{"compound": "La5Cu4P4O4Cl2", "space_group": "I4/mmm", "system": "r2SCAN structure", "method": "LAK + Boltzmann transport with a constant mean free path", "remark": "not checked against measurements", "transverse orbital magnetoresistance Δρ/ρ (averaged over three axes, with field times mean free path at 100 T nm) [%]": 2.1, "transverse orbital magnetoresistance Δρ/ρ (averaged over three axes, with field times mean free path at 1000 T nm) [%]": 88, "longitudinal orbital magnetoresistance Δρ/ρ (averaged over three axes, with field times mean free path at 100 T nm) [%]": 0.12, "longitudinal orbital magnetoresistance Δρ/ρ (averaged over three axes, with field times mean free path at 1000 T nm) [%]": 0.52}
{"compound": "orthorhombic Pd3B", "space_group": "Pnma", "system": "r2SCAN structure, axes c < a < b", "method": "r²SCAN + Boltzmann transport with a constant mean free path", "remark": "not checked against measurements", "transverse orbital magnetoresistance Δρ/ρ (averaged over three axes, with field times mean free path at 100 T nm) [%]": 2.7, "transverse orbital magnetoresistance Δρ/ρ (averaged over three axes, with field times mean free path at 1000 T nm) [%]": 45, "longitudinal orbital magnetoresistance Δρ/ρ (averaged over three axes, with field times mean free path at 100 T nm) [%]": 1.4, "longitudinal orbital magnetoresistance Δρ/ρ (averaged over three axes, with field times mean free path at 1000 T nm) [%]": 25}
{"compound": "Mo2RuB2", "space_group": "Pnnm", "system": "r2SCAN structure, axes c < a < b", "method": "PBEsol + Boltzmann transport with a constant mean free path", "remark": "not checked against measurements", "transverse orbital magnetoresistance Δρ/ρ (averaged over three axes, with field times mean free path at 100 T nm) [%]": 3.9, "transverse orbital magnetoresistance Δρ/ρ (averaged over three axes, with field times mean free path at 1000 T nm) [%]": 75, "longitudinal orbital magnetoresistance Δρ/ρ (averaged over three axes, with field times mean free path at 100 T nm) [%]": 2.0, "longitudinal orbital magnetoresistance Δρ/ρ (averaged over three axes, with field times mean free path at 1000 T nm) [%]": 29}
{"compound": "Nb5B6", "space_group": "Cmmm", "system": "r2SCAN structure, axes a < c < b", "method": "r²SCAN with spin–orbit coupling + Boltzmann transport with a constant mean free path", "remark": "not checked against measurements", "transverse orbital magnetoresistance Δρ/ρ (averaged over three axes, with field times mean free path at 100 T nm) [%]": 2.0, "transverse orbital magnetoresistance Δρ/ρ (averaged over three axes, with field times mean free path at 1000 T nm) [%]": 52, "longitudinal orbital magnetoresistance Δρ/ρ (averaged over three axes, with field times mean free path at 100 T nm) [%]": 0.79, "longitudinal orbital magnetoresistance Δρ/ρ (averaged over three axes, with field times mean free path at 1000 T nm) [%]": 15}
{"compound": "hexagonal Ti5Ge3", "space_group": "P63/mcm", "system": "r2SCAN structure", "method": "r²SCAN with spin–orbit coupling + Boltzmann transport with a constant mean free path", "remark": "not checked against measurements", "transverse orbital magnetoresistance Δρ/ρ (averaged over three axes, with field times mean free path at 100 T nm) [%]": 1.4, "transverse orbital magnetoresistance Δρ/ρ (averaged over three axes, with field times mean free path at 1000 T nm) [%]": 36, "longitudinal orbital magnetoresistance Δρ/ρ (averaged over three axes, with field times mean free path at 100 T nm) [%]": 0.43, "longitudinal orbital magnetoresistance Δρ/ρ (averaged over three axes, with field times mean free path at 1000 T nm) [%]": 9.7}
{"compound": "orthorhombic ScNiGe", "space_group": "Pnma", "system": "r2SCAN structure, axes b < a < c", "method": "HSE06 + Boltzmann transport with a constant mean free path", "remark": "not checked against measurements", "transverse orbital magnetoresistance Δρ/ρ (averaged over three axes, with field times mean free path at 100 T nm) [%]": 1.5, "transverse orbital magnetoresistance Δρ/ρ (averaged over three axes, with field times mean free path at 1000 T nm) [%]": 33, "longitudinal orbital magnetoresistance Δρ/ρ (averaged over three axes, with field times mean free path at 100 T nm) [%]": 0.88, "longitudinal orbital magnetoresistance Δρ/ρ (averaged over three axes, with field times mean free path at 1000 T nm) [%]": 17}
{"compound": "tetragonal ScNi4As2", "space_group": "P42/mnm", "system": "r2SCAN structure", "method": "r²SCAN with spin–orbit coupling + Boltzmann transport with a constant mean free path", "remark": "not checked against measurements", "transverse orbital magnetoresistance Δρ/ρ (averaged over three axes, with field times mean free path at 100 T nm) [%]": 3.5, "transverse orbital magnetoresistance Δρ/ρ (averaged over three axes, with field times mean free path at 1000 T nm) [%]": 62, "longitudinal orbital magnetoresistance Δρ/ρ (averaged over three axes, with field times mean free path at 100 T nm) [%]": 1.3, "longitudinal orbital magnetoresistance Δρ/ρ (averaged over three axes, with field times mean free path at 1000 T nm) [%]": 16}
{"compound": "K2Hg7", "space_group": "P-3m1", "system": "r2SCAN structure", "method": "LAK + Boltzmann transport with a constant mean free path", "remark": "not checked against measurements", "transverse orbital magnetoresistance Δρ/ρ (averaged over three axes, with field times mean free path at 100 T nm) [%]": 2.8, "transverse orbital magnetoresistance Δρ/ρ (averaged over three axes, with field times mean free path at 1000 T nm) [%]": 66, "longitudinal orbital magnetoresistance Δρ/ρ (averaged over three axes, with field times mean free path at 100 T nm) [%]": 1.2, "longitudinal orbital magnetoresistance Δρ/ρ (averaged over three axes, with field times mean free path at 1000 T nm) [%]": 21}
{"compound": "tetragonal VRh", "space_group": "P4/mmm", "system": "r2SCAN structure", "method": "r²SCAN with spin–orbit coupling + Boltzmann transport with a constant mean free path", "remark": "not checked against measurements; the lattice has imaginary phonons at 295 K in one or more functionals", "transverse orbital magnetoresistance Δρ/ρ (averaged over three axes, with field times mean free path at 100 T nm) [%]": 0.35, "transverse orbital magnetoresistance Δρ/ρ (averaged over three axes, with field times mean free path at 1000 T nm) [%]": 11, "longitudinal orbital magnetoresistance Δρ/ρ (averaged over three axes, with field times mean free path at 100 T nm) [%]": 0.14, "longitudinal orbital magnetoresistance Δρ/ρ (averaged over three axes, with field times mean free path at 1000 T nm) [%]": 4.6}
{"compound": "La3Te4", "space_group": "I-43d", "system": "r2SCAN structure", "method": "HSE06 + Boltzmann transport with a constant mean free path", "remark": "not checked against measurements; without dispersion, so weakly bound layers or chains may lie too far apart", "transverse orbital magnetoresistance Δρ/ρ (averaged over three axes, with field times mean free path at 100 T nm) [%]": 0.57, "transverse orbital magnetoresistance Δρ/ρ (averaged over three axes, with field times mean free path at 1000 T nm) [%]": 11, "longitudinal orbital magnetoresistance Δρ/ρ (averaged over three axes, with field times mean free path at 100 T nm) [%]": 0.23, "longitudinal orbital magnetoresistance Δρ/ρ (averaged over three axes, with field times mean free path at 1000 T nm) [%]": 3.2}
{"compound": "hexagonal CaZnGe", "space_group": "P63/mmc", "system": "r2SCAN structure", "method": "PBEsol + Boltzmann transport with a constant mean free path", "remark": "not checked against measurements", "transverse orbital magnetoresistance Δρ/ρ (averaged over three axes, with field times mean free path at 100 T nm) [%]": 2.6, "transverse orbital magnetoresistance Δρ/ρ (averaged over three axes, with field times mean free path at 1000 T nm) [%]": 120, "longitudinal orbital magnetoresistance Δρ/ρ (averaged over three axes, with field times mean free path at 100 T nm) [%]": 0.44, "longitudinal orbital magnetoresistance Δρ/ρ (averaged over three axes, with field times mean free path at 1000 T nm) [%]": 6.7}
{"compound": "orthorhombic Li2Tl", "space_group": "Cmcm", "system": "r2SCAN structure, axes a < c < b", "method": "LAK + Boltzmann transport with a constant mean free path", "remark": "not checked against measurements", "transverse orbital magnetoresistance Δρ/ρ (averaged over three axes, with field times mean free path at 100 T nm) [%]": 1.6, "transverse orbital magnetoresistance Δρ/ρ (averaged over three axes, with field times mean free path at 1000 T nm) [%]": 37, "longitudinal orbital magnetoresistance Δρ/ρ (averaged over three axes, with field times mean free path at 100 T nm) [%]": 0.50, "longitudinal orbital magnetoresistance Δρ/ρ (averaged over three axes, with field times mean free path at 1000 T nm) [%]": 14}